Calculated properties

Formula & Space group & Functional & Result \\
\hline
La7BBr12 & R-3 & r²SCAN+rVV10 & separation of the two highest valence bands in the VBM spin channel 0.04 eV \\
monoclinic Gd₅Ru₂O₁₂ & C2/m, No. 12 & r²SCAN & separation of the two highest valence bands in the VBM spin channel 0.15 eV \\
GdScO3 & Imma & r²SCAN & separation of the two highest valence bands in the VBM spin channel 0.35 eV \\
Tl3CdMn2Cl9 & P-3m1 & r²SCAN+U+rVV10 & separation of the two highest valence bands in the VBM spin channel 0.00 eV \\
rhombohedral K₂RuW₃O₁₂ & R3̄m, No. 166 & r²SCAN & separation of the two highest valence bands in the VBM spin channel 0.59 eV \\
hexagonal GdAgO₂ & P6₃/mmc, No. 194 & r²SCAN & separation of the two highest valence bands in the VBM spin channel 0.00 eV \\
monoclinic CmIO₅ & C2/c, No. 15 & r²SCAN & separation of the two highest valence bands in the VBM spin channel 0.02 eV \\
cubic Zn₃MnTe₄ & P4̄3m, No. 215 & r²SCAN+rVV10 & separation of the two highest valence bands in the VBM spin channel 0.00 eV \\
Ca3Gd4O9 & R3 & r²SCAN & separation of the two highest valence bands in the VBM spin channel 0.01 eV \\
monoclinic Na₄NiSeO₆ & C2, No. 5 & r²SCAN+U & separation of the two highest valence bands in the VBM spin channel 0.01 eV \\
monoclinic Rb₃PaU₂As₆ & C2/m, No. 12 & r²SCAN+rVV10 & separation of the two highest valence bands in the VBM spin channel 0.13 eV \\
tetragonal Rb₂Eu₂SbAs & P4mm, No. 99 & r²SCAN+rVV10 & separation of the two highest valence bands in the VBM spin channel 0.00 eV; energy separation between the spin-up and spin-down valence-band maxima 1.14 eV \\
trigonal CsNaFe₂I₈ & P3̄, No. 147 & r²SCAN+U+rVV10 & separation of the two highest valence bands in the VBM spin channel 0.00 eV \\
Ba4CaCu2V4F28 & C2 & r²SCAN+U & separation of the two highest valence bands in the VBM spin channel 0.01 eV; energy separation between the spin-up and spin-down valence-band maxima 1.48 eV \\
trigonal NaAgTcCl₆ & P3̄1c, No. 163 & r²SCAN & separation of the two highest valence bands in the VBM spin channel 0.00 eV \\
trigonal NaCaPuBr₆ & P3̄1c, No. 163 & r²SCAN+rVV10 & separation of the two highest valence bands in the VBM spin channel 0.00 eV; energy separation between the spin-up and spin-down valence-band maxima 1.60 eV \\
triclinic Rb₄CuCo₂O₇ & P1̄, No. 2 & r²SCAN+U & separation of the two highest valence bands in the VBM spin channel 0.48 eV \\
Na3Y2PuTe6 & C2/m & r²SCAN+rVV10 & separation of the two highest valence bands in the VBM spin channel 0.04 eV \\
hexagonal Nd₃MnGaS₇ & P6₃, No. 173 & r²SCAN & separation of the two highest valence bands in the VBM spin channel 0.00 eV \\
trigonal Ba₃In₂PuO₉ & P3̄m1, No. 164 & r²SCAN & separation of the two highest valence bands in the VBM spin channel 0.45 eV \\
cubic K₂LaPuO₆ & Fm3̄m, No. 225 & r²SCAN & separation of the two highest valence bands in the VBM spin channel 0.00 eV \\
trigonal Fe₂ScF₉ & P3̄m1, No. 164 & r²SCAN+U & separation of the two highest valence bands in the VBM spin channel 0.00 eV \\
monoclinic CuCrF₅ & C2/c, No. 15 & r²SCAN+U & separation of the two highest valence bands in the VBM spin channel 0.26 eV \\
Ag₂NiGaF₇ weberite & - & r²SCAN+U & separation of the two highest valence bands in the VBM spin channel 0.00 eV \\
rhombohedral MnFe₃Sn₂(PO₄)₆ & R3, No. 146 & r²SCAN+U & separation of the two highest valence bands in the VBM spin channel 0.77 eV; energy separation between the spin-up and spin-down valence-band maxima 1.65 eV \\
monoclinic CsCm₂Ti₂NbO₁₀ & Cm, No. 8 & r²SCAN & separation of the two highest valence bands in the VBM spin channel 0.00 eV \\
monoclinic BaAgZnF₇ & P2₁/c, No. 14 & r²SCAN & separation of the two highest valence bands in the VBM spin channel 0.00 eV \\
trigonal SrCrReO₆ & P312, No. 149 & r²SCAN+U & separation of the two highest valence bands in the VBM spin channel 0.01 eV \\
triclinic Na₂Cu₂Si₄O₁₁·2H₂O & P1̄, No. 2 & r²SCAN & separation of the two highest valence bands in the VBM spin channel 0.14 eV \\
tetragonal SrLaFeO₄ & I4mm, No. 107 & r²SCAN+U & separation of the two highest valence bands in the VBM spin channel 0.18 eV \\
BaMg2MnH8 & P-3m1 & r²SCAN & separation of the two highest valence bands in the VBM spin channel 0.06 eV \\
K2Cm2Ti3O10 & I4/mmm & r²SCAN & separation of the two highest valence bands in the VBM spin channel 0.00 eV \\